crystal & space group & case & theory & result \\
\hline
PdTeSe & P21/m & (010) surface, 7.8 Å film & DFT-r2SCAN & ⟨d$_{NN}$⟩ 2.569 Å; separation of the film's two opposite outermost atomic planes 6.359 Å; shortest interatomic distance 2.525 Å \\
Li$_2$SiO$_3$(110) surface & Cmc2$_1$ & film thickness 4.7 Å & DFT-r2SCAN & ⟨d$_{NN}$⟩ 1.683 Å; separation of the film's two opposite outermost atomic planes 4.733 Å; shortest interatomic distance 1.572 Å \\
SnV$_7$(100) surface & I4/mmm & film thickness 10.6 Å & DFT-r2SCAN & ⟨d$_{NN}$⟩ 2.493 Å; separation of the film's two opposite outermost atomic planes 9.481 Å; shortest interatomic distance 2.397 Å \\
WCr & - & (001) film, about 12 Å thick, with Mo for the outermost W & DFT-PBEsol & ⟨d$_{NN}$⟩ 2.527 Å; thickness t measured between outermost atomic centres 10.06 Å; substituent–host NN distance in the slab 2.494 Å \\
MnPtGe & P-6m2 & (11-20) surface, 8.5 Å film & DFT-PBEsol & ⟨d$_{NN}$⟩ 2.521 Å; separation of the film's two opposite outermost atomic planes 6.846 Å; shortest interatomic distance 2.442 Å \\
MoV(110) surface & Pm$\bar{3}$m & film thickness 10.7 Å & DFT-r2SCAN & ⟨d$_{NN}$⟩ 2.605 Å; separation of the film's two opposite outermost atomic planes 8.618 Å; shortest interatomic distance 2.554 Å \\
Al$_2$Co$_3$Mo$_3$(10$\bar{1}$0) surface & R32 & film thickness 6.0 Å & DFT-r2SCAN & ⟨d$_{NN}$⟩ 2.405 Å; separation of the film's two opposite outermost atomic planes 4.507 Å; shortest interatomic distance 2.311 Å \\
V$_2$UO$_6$(11$\bar{2}$0) surface & P$\bar{3}$1m & film thickness 7.4 Å & DFT-PBEsol & ⟨d$_{NN}$⟩ 1.898 Å; separation of the film's two opposite outermost atomic planes 6.983 Å; shortest interatomic distance 1.806 Å \\
AuPd$_2$Si$_4$(11$\bar{2}$0) surface & R$\bar{3}$m & film thickness 9.7 Å & DFT-r2SCAN & ⟨d$_{NN}$⟩ 2.416 Å; separation of the film's two opposite outermost atomic planes 7.688 Å; shortest interatomic distance 2.325 Å \\
ZnRhY & - & (10$\bar{1}$0) thin film, thickness: approx. 12 Å, indexing: ordered cell, substitution: Pd for outermost Rh & DFT-PBEsol & ⟨d$_{NN}$⟩ 2.670 Å; thickness t measured between outermost atomic centres 10.74 Å; substituent–host NN distance in the slab 2.648 Å \\
ScAg8Zn2 & C2/m & (110) surface, 4.0 Å film & DFT-r2SCAN & ⟨d$_{NN}$⟩ 2.683 Å; separation of the film's two opposite outermost atomic planes 2.722 Å; shortest interatomic distance 2.601 Å \\
Na$_2$KP(110) surface & Fm$\bar{3}$m & film thickness 12.7 Å & DFT-HSE06 & ⟨d$_{NN}$⟩ 3.003 Å; separation of the film's two opposite outermost atomic planes 10.78 Å; shortest interatomic distance 2.896 Å \\
Mn$_6$Ge$_2$P(10$\bar{1}$0) surface & P$\bar{6}$2m & film thickness 5.5 Å & DFT-r2SCAN & ⟨d$_{NN}$⟩ 2.413 Å; separation of the film's two opposite outermost atomic planes 4.103 Å; shortest interatomic distance 2.322 Å \\
Cu$_4$PdPt$_4$(110) surface & I4/mmm & film thickness 11.3 Å & DFT-r2SCAN & ⟨d$_{NN}$⟩ 2.608 Å; separation of the film's two opposite outermost atomic planes 9.527 Å; shortest interatomic distance 2.546 Å \\
MoTaSi(010) surface & Ima2 & film thickness 9.0 Å & DFT-r2SCAN & ⟨d$_{NN}$⟩ 2.530 Å; separation of the film's two opposite outermost atomic planes 7.474 Å; shortest interatomic distance 2.428 Å \\
PtCaGe(10$\bar{1}$0) surface & P$\bar{6}$2m & film thickness 12.1 Å & DFT-r2SCAN & ⟨d$_{NN}$⟩ 2.706 Å; separation of the film's two opposite outermost atomic planes 11.08 Å; shortest interatomic distance 2.534 Å \\